Calculated properties

According to r2SCAN+rVV10, the reaction N-Zr(NMe2)3* + NH3 + NH3 → N-Zr(NH2)(NMe2)2* + HNMe2 + NH3 (co-reactant's ligand exchange; following N-H* + Zr(NMe2)4 → N-Zr(NMe2)3* + HNMe2; the grafted Zr is bonded to one NH and one NH2 of the surface) on β-Si₃N₄(0001) with NH₂ at 6.0 × 10¹⁴ cm⁻² and NH at 6.0 × 10¹⁴ cm⁻² (1.50 nm² cell) has a length of the new Zr-N bond in the product of 2.07 Å.